DFT results

| Formula | Functional | Remark | Thermochemical threshold at 0 K [eV] |
|---|---|---|---|
| reaction SiH2(NiPr2)(g) + e⁻ → SiH(NiPr2)⁺(g) + H⁻(g) + e⁻ | PBE0-D3(BJ)//ωB97X-D3(BJ) | not checked against measurements | 9.15 |
| the gas-phase dissociative ionization e⁻ + Si(OMe)3 → Si(OMe)2 + OCH3⁺ (rearranged) + 2 e⁻ | ωB97M-V//ωB97X-D3(BJ) | not checked against measurements | 9.77 |
| gas-phase ion-pair formation e⁻ + TaO(OMe)3 → TaO(OMe)2⁺ + OCH3⁻ + e⁻ | PBE0-D3(BJ)//ωB97X-D3(BJ) | not checked against measurements | 10.64 |
| gas-phase ion-pair formation e⁻ + HfCl(OMe)2 → HfCl(OMe)⁺ + OCH3⁻ + e⁻ | B2GP-PLYP-D3(BJ)//ωB97X-D3(BJ) | not checked against measurements | 10.41 |